{"formula": "NbMn", "sg": "Cmmm", "xc": "PET-OMat-S (machine-learned potential)", "G_VRH [GPa]": 66.99, "Hill-averaged Young's modulus [GPa]": 175.7}
{"formula": "Zn3CdS4", "sg": "P-43m", "xc": "Stillinger-Weber (force field)", "highest Γ-point phonon frequency of the simulation cell [cm^-1]": 464.4}
{"formula": "TiCrSb2", "case": "(10-10) thin film, thickness t ≈ 14 Å", "xc": "GGA-PBEsol", "near-Fermi-level density of states (DOS, window half-width ≈ 0.2 eV) [states/eV per atom]": 0.577, "spin polarisation in the vicinity of the Fermi level [%]": 2.84, "maximum site-projected spin moment [Bohr magnetons]": 2.795}
{"formula": "InGaNAs", "sg": "P3m1", "case": "In(Ga)× defect, 36 atoms per supercell", "xc": "PBE+D3(BJ)", "near-Fermi-level density of states (DOS, window half-width ≈ 0.4 eV) [states/eV per atom]": 0.302}